Computed values

According to r2SCAN + Boltzmann transport, ordered PtCd0.5Zn0.5 (#123) (remark: this method missed its lab check) has an electron mean free path at 295 K, as ρλ over the phonon-limited resistivity (along a) of 33.4 nm, an electron mean free path at 295 K, as ρλ over the phonon-limited resistivity (along c) of 35.9 nm, a current-weighted electron mean free path at 295 K (along a) of 36.0 nm and a current-weighted electron mean free path at 295 K (along c) of 37.9 nm.
According to r2SCAN + Boltzmann transport, Ni4SiY (#65) (a < b setting) (remark: this method missed its lab check) has an electron mean free path at 295 K, as ρλ over the phonon-limited resistivity (along a) of 7.81 nm, an electron mean free path at 295 K, as ρλ over the phonon-limited resistivity (along b) of 8.10 nm, an electron mean free path at 295 K, as ρλ over the phonon-limited resistivity (along c) of 6.98 nm, a current-weighted electron mean free path at 295 K (along a) of 8.74 nm, a current-weighted electron mean free path at 295 K (along b) of 9.28 nm and a current-weighted electron mean free path at 295 K (along c) of 7.88 nm.
At the r2SCAN with spin–orbit coupling + Boltzmann transport level, Cu4InMg (#216) (remark: the same calculation in r2SCAN missed its lab check) shows an electron mean free path at 295 K, as ρλ over the phonon-limited resistivity of 9.73 nm and a current-weighted electron mean free path at 295 K of 11.0 nm.
According to PBEsol + Boltzmann transport, MoPt (#51) (remark: the same calculation in r2SCAN missed its lab check) has an electron mean free path at 295 K, as ρλ over the phonon-limited resistivity (along a) of 4.42 nm, an electron mean free path at 295 K, as ρλ over the phonon-limited resistivity (along b) of 4.59 nm, an electron mean free path at 295 K, as ρλ over the phonon-limited resistivity (along c) of 4.38 nm, a current-weighted electron mean free path at 295 K (along a) of 5.21 nm, a current-weighted electron mean free path at 295 K (along b) of 5.85 nm and a current-weighted electron mean free path at 295 K (along c) of 5.57 nm.
According to RPBE + Boltzmann transport, AlAu (#11) (remark: the same calculation in r2SCAN missed its lab check) has an electron mean free path at 295 K, as ρλ over the phonon-limited resistivity (xx, along a) of 10.1 nm, an electron mean free path at 295 K, as ρλ over the phonon-limited resistivity (yy, along b) of 10.3 nm, an electron mean free path at 295 K, as ρλ over the phonon-limited resistivity (zz) of 11.8 nm, a current-weighted electron mean free path at 295 K (xx, along a) of 10.7 nm, a current-weighted electron mean free path at 295 K (yy, along b) of 11.6 nm and a current-weighted electron mean free path at 295 K (zz) of 12.9 nm.
According to r2SCAN with spin–orbit coupling + Boltzmann transport, LiIrIn2 (Fm-3m) (remark: the same calculation in r2SCAN missed its lab check) has an electron mean free path at 295 K, as ρλ over the phonon-limited resistivity of 9.69 nm and a current-weighted electron mean free path at 295 K of 10.6 nm.
At the PBEsol + Boltzmann transport level, Au3Cu (#221) (remark: the same calculation in r2SCAN missed its lab check) shows an electron mean free path at 295 K, as ρλ over the phonon-limited resistivity of 22.5 nm and a current-weighted electron mean free path at 295 K of 25.4 nm.
According to RPBE + Boltzmann transport, CaCu5-type LaCu5 (P6/mmm) (remark: the same calculation in r2SCAN missed its lab check) has an electron mean free path at 295 K, as ρλ over the phonon-limited resistivity (along a) of 4.16 nm, an electron mean free path at 295 K, as ρλ over the phonon-limited resistivity (along c) of 4.75 nm, a current-weighted electron mean free path at 295 K (along a) of 4.99 nm and a current-weighted electron mean free path at 295 K (along c) of 5.20 nm.
According to r2SCAN with spin–orbit coupling + Boltzmann transport, L12 NbZn3 (Pm-3m) (remark: the same calculation in r2SCAN missed its lab check) has an electron mean free path at 295 K, as ρλ over the phonon-limited resistivity of 13.0 nm and a current-weighted electron mean free path at 295 K of 13.9 nm.
According to PBEsol + Boltzmann transport, Ge2Sc (#63) (remark: the same calculation in r2SCAN missed its lab check) has an electron mean free path at 295 K, as ρλ over the phonon-limited resistivity (along a) of 7.66 nm, an electron mean free path at 295 K, as ρλ over the phonon-limited resistivity (along b) of 7.28 nm, an electron mean free path at 295 K, as ρλ over the phonon-limited resistivity (along c) of 8.23 nm, a current-weighted electron mean free path at 295 K (along a) of 8.21 nm, a current-weighted electron mean free path at 295 K (along b) of 7.91 nm and a current-weighted electron mean free path at 295 K (along c) of 8.62 nm.
According to RPBE + Boltzmann transport, h-Al2Ti (a < b setting) (remark: the same calculation in r2SCAN missed its lab check) has an electron mean free path at 295 K, as ρλ over the phonon-limited resistivity (along a) of 9.96 nm, an electron mean free path at 295 K, as ρλ over the phonon-limited resistivity (along b) of 9.99 nm, an electron mean free path at 295 K, as ρλ over the phonon-limited resistivity (along c) of 9.59 nm, a current-weighted electron mean free path at 295 K (along a) of 10.7 nm, a current-weighted electron mean free path at 295 K (along b) of 10.7 nm and a current-weighted electron mean free path at 295 K (along c) of 10.4 nm.
At the r2SCAN with spin–orbit coupling + Boltzmann transport level, LiRuGa2 (Fm-3m) (remark: the same calculation in r2SCAN missed its lab check) shows an electron mean free path at 295 K, as ρλ over the phonon-limited resistivity of 3.72 nm and a current-weighted electron mean free path at 295 K of 4.11 nm.
At the r2SCAN with spin–orbit coupling + Boltzmann transport level, B2 IrAl (Pm-3m) (remark: the same calculation in r2SCAN missed its lab check) shows an electron mean free path at 295 K, as ρλ over the phonon-limited resistivity of 58.2 nm and a current-weighted electron mean free path at 295 K of 97.7 nm.
At the r2SCAN with spin–orbit coupling + Boltzmann transport level, AgLi2Sn (#216) (remark: the same calculation in r2SCAN missed its lab check) shows an electron mean free path at 295 K, as ρλ over the phonon-limited resistivity of 13.1 nm and a current-weighted electron mean free path at 295 K of 13.9 nm.
At the RPBE + Boltzmann transport level, α-AlC2Ti3 (remark: the same calculation in r2SCAN missed its lab check) shows an electron mean free path at 295 K, as ρλ over the phonon-limited resistivity (along a) of 11.3 nm, an electron mean free path at 295 K, as ρλ over the phonon-limited resistivity (along c) of 9.31 nm, a current-weighted electron mean free path at 295 K (along a) of 12.1 nm and a current-weighted electron mean free path at 295 K (along c) of 9.91 nm.
According to RPBE + Boltzmann transport, Au has an electron mean free path at 295 K, as ρλ over the phonon-limited resistivity of 26.8 nm and a current-weighted electron mean free path at 295 K of 27.7 nm.
At the r2SCAN + Boltzmann transport level, Cu3Au-type Cu3Pd (remark: this method missed its lab check) shows an electron mean free path at 295 K, as ρλ over the phonon-limited resistivity of 29.5 nm and a current-weighted electron mean free path at 295 K of 32.3 nm.
According to r2SCAN with spin–orbit coupling + Boltzmann transport, BRh (#194) (remark: the same calculation in r2SCAN missed its lab check) has an electron mean free path at 295 K, as ρλ over the phonon-limited resistivity (along a) of 26.3 nm, an electron mean free path at 295 K, as ρλ over the phonon-limited resistivity (along c) of 23.1 nm, a current-weighted electron mean free path at 295 K (along a) of 27.7 nm and a current-weighted electron mean free path at 295 K (along c) of 24.0 nm.
At the RPBE + Boltzmann transport level, AuCu3-type Pd3Sc (remark: the same calculation in r2SCAN missed its lab check) shows an electron mean free path at 295 K, as ρλ over the phonon-limited resistivity of 9.89 nm and a current-weighted electron mean free path at 295 K of 14.5 nm.
According to r2SCAN + Boltzmann transport, B20 CoSi (remark: this method missed its lab check) has an electron mean free path at 295 K, as ρλ over the phonon-limited resistivity of 15.8 nm and a current-weighted electron mean free path at 295 K of 29.1 nm.
At the PBEsol + Boltzmann transport level, GaLi2Pt (#216) (remark: the same calculation in r2SCAN missed its lab check) shows an electron mean free path at 295 K, as ρλ over the phonon-limited resistivity of 10.3 nm and a current-weighted electron mean free path at 295 K of 11.1 nm.
According to RPBE + Boltzmann transport, Li (#229) has an electron mean free path at 295 K, as ρλ over the phonon-limited resistivity of 9.42 nm and a current-weighted electron mean free path at 295 K of 12.0 nm.
At the PBEsol + Boltzmann transport level, Al2LiRh (#225) (remark: the same calculation in r2SCAN missed its lab check) shows an electron mean free path at 295 K, as ρλ over the phonon-limited resistivity of 10.0 nm and a current-weighted electron mean free path at 295 K of 10.9 nm.
According to PBEsol + Boltzmann transport, LuNi2Si2 (#139) (remark: the same calculation in r2SCAN missed its lab check) has an electron mean free path at 295 K, as ρλ over the phonon-limited resistivity (along a) of 5.69 nm, an electron mean free path at 295 K, as ρλ over the phonon-limited resistivity (along c) of 6.46 nm, a current-weighted electron mean free path at 295 K (along a) of 6.76 nm and a current-weighted electron mean free path at 295 K (along c) of 7.38 nm.
At the RPBE + Boltzmann transport level, CrB-type SiY (remark: the same calculation in r2SCAN missed its lab check) shows an electron mean free path at 295 K, as ρλ over the phonon-limited resistivity (along a) of 7.74 nm, an electron mean free path at 295 K, as ρλ over the phonon-limited resistivity (along b) of 8.54 nm, an electron mean free path at 295 K, as ρλ over the phonon-limited resistivity (along c) of 6.79 nm, a current-weighted electron mean free path at 295 K (along a) of 7.83 nm, a current-weighted electron mean free path at 295 K (along b) of 8.83 nm and a current-weighted electron mean free path at 295 K (along c) of 7.42 nm.
According to RPBE + Boltzmann transport, Nb (Im-3m) (remark: the phonons aren't converged; the mean free path is too short for Boltzmann transport to be reliable) has an electron mean free path at 295 K, as ρλ over the phonon-limited resistivity of 2.27 nm and a current-weighted electron mean free path at 295 K of 2.64 nm.
At the RPBE + Boltzmann transport level, RhSi (Pnma) (remark: the same calculation in r2SCAN missed its lab check) shows an electron mean free path at 295 K, as ρλ over the phonon-limited resistivity (along a) of 3.98 nm, an electron mean free path at 295 K, as ρλ over the phonon-limited resistivity (along b) of 5.96 nm, an electron mean free path at 295 K, as ρλ over the phonon-limited resistivity (along c) of 4.36 nm, a current-weighted electron mean free path at 295 K (along a) of 4.75 nm, a current-weighted electron mean free path at 295 K (along b) of 8.04 nm and a current-weighted electron mean free path at 295 K (along c) of 4.67 nm.
According to RPBE + Boltzmann transport, NTa2 (#164) (remark: the same calculation in r2SCAN missed its lab check) has an electron mean free path at 295 K, as ρλ over the phonon-limited resistivity (along a) of 5.65 nm, an electron mean free path at 295 K, as ρλ over the phonon-limited resistivity (along c) of 6.41 nm, a current-weighted electron mean free path at 295 K (along a) of 6.00 nm and a current-weighted electron mean free path at 295 K (along c) of 6.65 nm.
According to PBEsol + Boltzmann transport, Cu2ScSi2 (#139) (remark: the same calculation in r2SCAN missed its lab check) has an electron mean free path at 295 K, as ρλ over the phonon-limited resistivity (along a) of 19.8 nm, an electron mean free path at 295 K, as ρλ over the phonon-limited resistivity (along c) of 17.2 nm, a current-weighted electron mean free path at 295 K (along a) of 21.0 nm and a current-weighted electron mean free path at 295 K (along c) of 17.6 nm.
According to PBEsol + Boltzmann transport, C54 TiGe2 (Fddd) (with a the shortest axis and c the longest) (remark: the same calculation in r2SCAN missed its lab check) has an electron mean free path at 295 K, as ρλ over the phonon-limited resistivity (along a) of 10.2 nm, an electron mean free path at 295 K, as ρλ over the phonon-limited resistivity (along b) of 10.0 nm, an electron mean free path at 295 K, as ρλ over the phonon-limited resistivity (along c) of 11.8 nm, a current-weighted electron mean free path at 295 K (along a) of 11.1 nm, a current-weighted electron mean free path at 295 K (along b) of 11.2 nm and a current-weighted electron mean free path at 295 K (along c) of 12.9 nm.
At the r2SCAN + Boltzmann transport level, Cu2Sc (#139) (remark: this method missed its lab check) shows an electron mean free path at 295 K, as ρλ over the phonon-limited resistivity (along a) of 11.1 nm, an electron mean free path at 295 K, as ρλ over the phonon-limited resistivity (along c) of 11.0 nm, a current-weighted electron mean free path at 295 K (along a) of 11.9 nm and a current-weighted electron mean free path at 295 K (along c) of 11.8 nm.
According to r2SCAN with spin–orbit coupling + Boltzmann transport, A15 Mo3Sn (Pm-3n) (remark: the same calculation in r2SCAN missed its lab check) has an electron mean free path at 295 K, as ρλ over the phonon-limited resistivity of 5.49 nm and a current-weighted electron mean free path at 295 K of 5.66 nm.